{"formula": "Pb3CdSe4", "sg": "Amm2", "case": "at 3 GPa", "xc": "rev-vdW-DF2", "median optical excitation energy [eV]": 2.511}
{"formula": "monoclinic magnesium zinc cadmium oxide Mg₄ZnCdO₆", "sg": "C2, No. 5", "xc": "r²SCAN", "median optical excitation energy [eV]": 10.45}
{"formula": "K3Ag3SbAs", "sg": "R3m", "xc": "LDA", "median optical excitation energy [eV]": 2.714}
{"formula": "rhombohedral Cd₂Pb₃S₃Se₂", "sg": "R-3m, No. 166", "case": "using the Mg₂Pb₃S₃Se₂ cell parameters", "xc": "r²SCAN", "median optical excitation energy [eV]": 3.619}
{"formula": "trigonal sodium aluminum tungsten oxide NaAlW₂O₈", "sg": "P-3m1, No. 164", "xc": "r²SCAN", "median optical excitation energy [eV]": 8.678}
{"formula": "Zr2N2Te", "sg": "Immm", "case": "+3% biaxial strain in the (001) plane, other dimensions held", "xc": "r²SCAN", "median optical excitation energy [eV]": 4.069, "ΔE vs. the undeformed cell [meV/atom]": 31.48, "mean in-plane normal stress in the tension-positive convention [GPa]": 8.219}
{"formula": "monoclinic yttrium scandium copper telluride YScCu₂Te₄", "sg": "P2/m, No. 10", "xc": "r²SCAN", "median optical excitation energy [eV]": 3.350}
{"formula": "tetragonal Al₂GeS", "sg": "I-42d, No. 122", "case": "at 6 GPa", "xc": "HSE06+BSE", "median optical excitation energy [eV]": 4.251}
{"formula": "monoclinic Mg₂As₂O₇", "sg": "C2/m, No. 12", "case": "using the Mg₂Ta₂O₇ cell parameters", "xc": "TPSS", "median optical excitation energy [eV]": 9.391}
{"formula": "Ga4Al4P5As3", "sg": "Pmm2", "case": "at 8 GPa", "xc": "PBEsol+D3(BJ)", "median optical excitation energy [eV]": 4.600}
{"formula": "tetragonal CO₂", "sg": "P4₂/mnm, No. 136", "case": "at 8 GPa", "xc": "MVS", "median optical excitation energy [eV]": 10.74}
{"formula": "monoclinic lanthanum aluminum tantalum oxide LaAlTa₂O₈", "sg": "P2, No. 3", "xc": "r²SCAN", "median optical excitation energy [eV]": 8.960}